DFT results

We ran GGA-PBEsol on monoclinic ordered Ge0.125Si0.875 (Cm, no. 8) (started as Cm) and found that its closest interatomic contact involving silicon is 2.346 Å.
When coesite (SiO2) is calculated with GGA-PBEsol, the closest interatomic contact involving silicon is 1.607 Å.
When monoclinic ordered Si0.5Ge0.5 (Cm, no. 8) is calculated with GGA-PBE, the closest interatomic contact involving silicon is 2.368 Å.